Within PBEsol, V8Cr3W (C2/m) is found to have a bulk modulus B of 224 GPa. trigonal Ga2In4N3As3 (P3m1, trigonal) was studied in PBEsol, where its bulk modulus B equals 82 GPa. Sr3CaN4H2 (P1) was studied in PET-OMat-S (machine-learned potential), where its bulk modulus B equals 43 GPa. Within SevenNet-l3i5+D3(BJ) (machine-learned potential), tetragonal GaBiO2S (P4mm, tetragonal) is found to have a bulk modulus B of 92 GPa.